Calculated properties

## (10-11) rhombohedral silver metavanadate surface [R3c, #161]
r2SCAN+rVV10 results
remark: may be polar
γ_surf: 0.83 J/m^2

## (110) tetragonal NbGa2Al surface [I4/mmm, #139]
r2SCAN results
γ_surf: 1.60 J/m^2

## (0001) trigonal copper antimony ditelluride surface [P3m1, #156]
r2SCAN results
γ_surf: 0.16 J/m^2

## (100) orthorhombic CaGa2N2 surface [Pnnm, #58]
r2SCAN results
γ_surf: 1.14 J/m^2

## Ge4Re3Te3 [Im-3m], (111) surface
r2SCAN+rVV10 results
γ_surf: 1.31 J/m^2

## (011) monoclinic Ta3Nb3V2Ir8Ge8 surface [Pm, #6]
r2SCAN results
γ_surf: 2.09 J/m^2

## LiAlSi2C3 [Cmc21], (310) surface
r2SCAN results
γ_surf: 1.81 J/m^2

## (211) cubic Nb3C4 surface [Pm-3m, #221]
r2SCAN results
γ_surf: 0.53 J/m^2

## (10-11) hexagonal rhodium monoboride surface
r2SCAN results
γ_surf: 2.03 J/m^2

## (013) orthorhombic WMoTe2S2 surface [Pmc2_1, #26]
r2SCAN+rVV10 results
remark: may be polar
γ_surf: 0.83 J/m^2

## (001) orthorhombic Y3AlC3 surface [Pnma, #62]
r2SCAN results
γ_surf: 1.16 J/m^2

## ThGe4S6 [P-1], (100) surface
r2SCAN+rVV10 results
γ_surf: 0.15 J/m^2

## (102) tetragonal ThSn2N surface [P4/nmm, #129]
r2SCAN results
γ_surf: 0.71 J/m^2

## (201) monoclinic Sc3Se2S2 surface [C2/m, #12]
r2SCAN results
γ_surf: 0.57 J/m^2

## (100) cubic LiHf3N4 surface [Pm-3m, #221]
r2SCAN results
γ_surf: 1.49 J/m^2

## (112) tetragonal Ta3W4GeSi13 surface [I4mm, #107]
r2SCAN+rVV10 results
γ_surf: 2.67 J/m^2

## (031) orthorhombic Ta8MoGa2Ge surface [Cccm, #66]
r2SCAN results
γ_surf: 2.20 J/m^2

## (110) tetragonal BaNi2P8 surface [I4/mmm, #139], no spin
r2SCAN results
γ_surf: 0.23 J/m^2

## (0001) rhombohedral LiIn4P3TeS surface [R3m, #160]
r2SCAN+rVV10 results
remark: may be polar
γ_surf: 0.18 J/m^2

## (110) monoclinic Cs4Hg3ZnIn2Ga2Te12 surface [C2/c, #15]
r2SCAN results
γ_surf: 0.21 J/m^2

## (110) cubic Cs2MoSiN4 surface [F-43m, #216]
r2SCAN results
γ_surf: 0.71 J/m^2

## (102) monoclinic Na3BSe3 surface [P2_1/c, #14]
r2SCAN results
γ_surf: 0.27 J/m^2

## CaGeAs2 [I-42d], (101) surface
r2SCAN results
remark: perhaps lowered by a distortion
γ_surf: 0.58 J/m^2

## (010) monoclinic BaLa3SbSi3O13 surface [P2_1, #4]
r2SCAN results
remark: perhaps lowered by a distortion
γ_surf: 1.12 J/m^2